Task: estimate the r²SCAN result for Cu6WSiS8 (#186).
Answer: energy above the convex hull 0.0 meV atom⁻¹, energy of cohesion 4.27 eV atom⁻¹, crystallographic density D_x 4.77 g/cm^3, formation energy with SOC -0.535 eV atom⁻¹ and atomisation energy per atom including spin-orbit effects 4.23 eV atom⁻¹

Task: estimate the r²SCAN+rVV10 result for C10H8Br2Cl2CuN2 (#14).
Answer: energy above the convex hull 306 meV atom⁻¹, energy of cohesion 4.69 eV atom⁻¹ and crystallographic density D_x 2.25 g/cm^3